## W2HfO8 (space group No. 164), (0001)-oriented surface, against: GaAs
band alignment (HSE06, as a correction to r2SCAN+rVV10) results
HSE06 conduction band offset relative to GaAs for the most stable surface: -1.19 eV
HSE06 hole injection barrier from GaAs at the lowest-energy surface: 4.93 eV
minimum band offset relative to GaAs (HSE06): -1.19 eV